Calculated properties

formula	space group	case	functional	remark	result	measured
ordered Hf1.5Zr0.5NbN3	P3m1, trigonal	-1.2% biaxial strain in the (0001) plane	LAK	-	density of states within about 0.4 eV of the Fermi level 0.356 states/eV per atom	-
Hf2ZrCN2	C2, monoclinic	C2 order	PW91	-	density of states within about 0.4 eV of the Fermi level 0.268 states/eV per atom	-
Zr3NbTi4Si8	Pmm2	-	GGA-PBEsol	-	density of states within about 0.4 eV of the Fermi level 0.584 states/eV per atom	-
FePt2Ni9	P4/mmm, tetragonal	-	WC	-	density of states within about 0.4 eV of the Fermi level 1.302 states/eV per atom; spin polarisation near the Fermi level -52.00 %; largest spin moment on one atom 2.906 μB	-
IrNi2Cu	Pmmm, orthorhombic	-	GGA-PBEsol	-	density of states within about 0.4 eV of the Fermi level 1.376 states/eV per atom; largest spin moment on one atom 0.000 μB	-
HfTa2NbN4	P-6m2, hexagonal	P-6m2 order with 20% unlike pairs	GGA-PBEsol	-	density of states within about 0.4 eV of the Fermi level 0.248 states/eV per atom; energy relative to the P3m1 order with 20% unlike pairs 3.349 meV/atom	-
NbS2	-	sheet	GFN1-xTB (tight binding)	-	density of states within about 0.4 eV of the Fermi level 0.910 states/eV per atom	-
VCrSe2	C2/m, monoclinic	+2% biaxial strain in the (001) plane, other dimensions held	GGA-PBE	-	density of states within about 0.4 eV of the Fermi level 0.644 states/eV per atom; largest spin moment on one atom 3.468 μB; energy relative to the unstrained cell 6.753 meV/atom; mean in-plane stress, positive in tension 2.991 GPa	-
InSbTe3	P-1, triclinic	-	PBE+D3(BJ)	-	density of states within about 0.4 eV of the Fermi level 0.286 states/eV per atom	-
ordered NbW0.5Mo0.5O4	C2/m, monoclinic	+2.4% biaxial strain in the (100) plane	GGA-PBE	-	density of states within about 0.4 eV of the Fermi level 0.467 states/eV per atom; spin polarisation near the Fermi level -5.62 %; largest spin moment on one atom 0.734 μB; energy relative to the unstrained cell 9.873 meV/atom; mean in-plane stress, positive in tension 5.528 GPa	-
La3FeAl2O9	P4/mmm, tetragonal	-3% biaxial strain in the (001) plane	GGA-PBEsol	-	density of states within about 0.4 eV of the Fermi level 0.152 states/eV per atom; spin polarisation near the Fermi level -42.82 %; mean in-plane stress, positive in tension -14.56 GPa	-
In3Sb3P4As2	Cm, monoclinic	-	GGA-PBEsol	-	density of states within about 0.4 eV of the Fermi level 0.219 states/eV per atom	-
PtPdSi	F-43m, cubic	-	GGA-PBE	-	density of states within about 0.4 eV of the Fermi level 0.415 states/eV per atom	-
VReS2Te2	Pm, monoclinic	-	GGA-PBEsol	-	density of states within about 0.4 eV of the Fermi level 0.493 states/eV per atom	-
Hf2ZrSnSe8	P2/m, monoclinic	-	PBE+D3(BJ)	-	density of states within about 0.4 eV of the Fermi level 0.146 states/eV per atom	-
RuCoSi4	R-3m, rhombohedral	-	LDA	-	density of states within about 0.4 eV of the Fermi level 0.402 states/eV per atom	-
NbW3S7Se	Pm, monoclinic	-	r2SCAN+rVV10	doubtful: the average over energy may be far from the value at the Fermi level itself, and can even change the other way	density of states within about 0.4 eV of the Fermi level 0.221 states/eV per atom	-
FeNiO2	P3m1, trigonal	-	r²SCAN	-	density of states within about 0.4 eV of the Fermi level 0.475 states/eV per atom; spin polarisation near the Fermi level -99.96 %; largest spin moment on one atom 3.722 μB	-
FeAu7	I4/mmm, tetragonal	+1% uniaxial strain along [110]	GGA-PBEsol	-	density of states within about 0.4 eV of the Fermi level 0.729 states/eV per atom; largest spin moment on one atom 3.127 μB; energy relative to the unstrained cell 0.382 meV/atom; uniaxial stress, positive in tension 0.361 GPa	-
TiV2NbO8	Pmmm, orthorhombic	-	GGA-PBE	-	density of states within about 0.4 eV of the Fermi level 0.491 states/eV per atom; spin polarisation near the Fermi level 78.09 %; largest spin moment on one atom 1.304 μB	-
W3ReS4Se4	P3m1	at 4 GPa	LDA	-	density of states within about 0.4 eV of the Fermi level 0.216 states/eV per atom	-
ordered Ta0.25Nb0.75O2	Pmmm, orthorhombic	+1% biaxial strain in the (001) plane	r²SCAN	-	density of states within about 0.4 eV of the Fermi level 0.449 states/eV per atom; energy relative to the unstrained cell 4.100 meV/atom; mean in-plane stress, positive in tension 5.609 GPa	-
cobalt aluminide (CoAl)	R-3m, rhombohedral	spins alternating (0001) planes	GGA-PBEsol	-	density of states within about 0.4 eV of the Fermi level 0.893 states/eV per atom; largest spin moment on one atom 0.679 μB; energy relative to the ferromagnetic start -6.06 meV per Co atom	-
manganese diboride (MnB2)	P6/mmm, hexagonal	+1.6% biaxial strain in the (0001) plane	r²SCAN	-	density of states within about 0.4 eV of the Fermi level 0.137 states/eV per atom; largest spin moment on one atom 2.849 μB	unstrained MnB2 (P6/mmm): ordered moment 2.6 μB (for Mn, 77 K)
nickel (Ni)	Fm-3m, cubic	no spin	GGA-PBE	doubtful	density of states within about 0.4 eV of the Fermi level 2.179 states/eV per atom	-
ordered VTa0.5Nb0.5Se4	C2/m, monoclinic	-	revPBE	-	density of states within about 0.4 eV of the Fermi level 0.758 states/eV per atom	-
HfSnTe4	Imma, orthorhombic	-	GGA-PBE	-	density of states within about 0.4 eV of the Fermi level 0.475 states/eV per atom	-
ZrMo3Fe3Ge6	Cmm2, orthorhombic	-	GGA-PBE	not the ground state	density of states within about 0.4 eV of the Fermi level 0.629 states/eV per atom; spin polarisation near the Fermi level -21.87 %; largest spin moment on one atom 2.237 μB	-
GaTa	Pmmn, orthorhombic	on the lattice of TiTa	GGA-PBEsol	-	density of states within about 0.4 eV of the Fermi level 0.676 states/eV per atom	-
CuIn2O4	Fd-3m	-	r²SCAN	-	density of states within about 0.4 eV of the Fermi level 0.444 states/eV per atom; spin polarisation near the Fermi level -96.52 %; largest spin moment on one atom 0.641 μB	-
ordered CuS0.5Se0.5	R-3m, rhombohedral	-	GGA-PBEsol	-	density of states within about 0.4 eV of the Fermi level 0.501 states/eV per atom	-
Mo3SnS8	Pmm2, orthorhombic	-	GGA-PBEsol	doubtful: the average over energy may be far from the value at the Fermi level itself, and can even change the other way	density of states within about 0.4 eV of the Fermi level 0.224 states/eV per atom	-